DFT results

| Formula | Space group | Case | Theory | Remark | Surface energy σ [J/m²] |
|---|---|---|---|---|---|
| ordered GaAs0.5Sb0.5 | R3m, No. 160 | (11-20)-oriented surface, 4.2 Å film | r2SCAN | doubtful: it includes the strain energy of another functional's geometry | 0.46 |